Q: What does r2SCAN+rVV10 give for La5Sb4S [I4/m]?
A: The CIELAB lightness L* is 66, the CIELAB a* is -1, the yellowness (b*) is -2 and the C*_ab is 2.

Task: estimate the DFT-r2SCAN result for hexagonal LiSmSn [#186].
Answer: plasma energy 1.65 eV, rms electron group velocity at E_F 3.69 ×10⁵ m/s, ρλ 71.8 ×10⁻¹⁶ Ω m², lowest plasma frequency ω_p 1.47 eV, largest principal plasma frequency 1.74 eV and ρ_0λ along the best axis 67.7 ×10⁻¹⁶ Ω m²

Q: What does DFT-r2SCAN give for tetragonal K2ZnHfO4 [#82]?
A: The average QTAIM atomic volume of K is 19.8 Å3, the average QTAIM atomic volume of Zn is 11.5 Å3, the average QTAIM atomic volume of Hf is 12.9 Å3 and the average QTAIM atomic volume of O is 18.0 Å3.

Task: estimate the r2SCAN+rVV10 result for triclinic C9H14Br4 [#2].
Answer: calculated smallest valence-to-conduction band separation at the same k-point 3.78 eV

Q: What does DFT-r2SCAN give for monoclinic Hf4Ti2C3P3 [#15]?
A: The Ti–C nearest-neighbor distance is 2.24 Å, the Hf–C nearest-neighbor distance is 2.30 Å and the Ti–P nearest-neighbor distance is 2.54 Å.

Q: What does DFT-r2SCAN give for orthorhombic SrHfO3 (strontium hafnium oxide) [#74]?
A: The Hf NQCC (absolute value) is 307 MHz and the position of the highest-frequency peak in the hafnium NQR spectrum is 62.6 MHz.

Task: estimate the DFT-r2SCAN result for Y3RhGa3Si2 [P-62m].
Answer: shear modulus 69.7 GPa, elastic modulus (E) 170 GPa, ν 0.22, theoretical density 6.14 g/cm³, hydrostatic bulk modulus 101 GPa and Ranganathan–Ostoja-Starzewski anisotropy index 0.33

Q: What does DFT-r2SCAN give for Zr6Co2In [Immm]?
A: The number of electrons in occupied 4d states per Zr atom is 3.1, the Zr 4d-band center vs. E_F (occupied states) is -1.73 eV, the number of electrons in occupied 3d states per Co atom is 7.8, the Co 3d-band center vs. E_F (occupied states) is -2.10 eV, the number of electrons in occupied 5s states per In atom is 1.2 and the In 5s-band center vs. E_F (occupied states) is -6.31 eV.